First-principles data

Crystal  System  Theory  Remark  Result
W in place of one Si atom in the top plane of the Mo/Si-terminated tetragonal MoSi2(110) surface  -  BEEF-vdW on rescaled rev-vdW-DF2 geometries  the same calculation in rev-vdW-DF2 missed its lab check on pure metals  substitution energy (W taken from solid W, Si returned to solid Si) 1.08 eV; segregation energy (from the like site 4.5 Å deep, negative if this site is favored) -2.19 eV
Si-terminated C54-TiSi2(111) surface with one Si atom at 0.6 Å depth replaced by O  lattice constants ordered a < b < c, oxygen displaced from the site upon relaxation  r2SCAN+rVV10 on rescaled rev-vdW-DF2 geometries  the same calculation in rev-vdW-DF2 missed its lab check on pure metals; the clean surface is partly reconstructed  substitution energy (O taken from gaseous H2O minus H2, Si returned to solid Si) -0.52 eV; segregation energy (from the like site 4.4 Å deep, negative if this site is favored) -2.14 eV
substitutional Ti at the Si site 5.0 Å below the Ni/Si-terminated NiSi(010) surface  b < a < c setting  BEEF-vdW on rescaled rev-vdW-DF2 geometries  the same calculation in rev-vdW-DF2 missed its lab check on pure metals  substitution energy (Ti taken from solid Ti, Si returned to solid Si) 0.73 eV